Simulation summary

compound, symmetry, case, method, lattice constant a [Å], lattice constant c [Å], density [g/cm³], ⟨dNN⟩ [Å], shortest center-to-vertex distance in the Nb coordination polyhedron [Å], longest Nb bond length in the first coordination shell [Å]
trigonal ZrTa₃Nb₄N₈, P3m1, under biaxial strain of +0.75% in the (0001) plane, GGA-PBE, 3.021, 22.27, 10.54, 2.218, 2.189, 2.245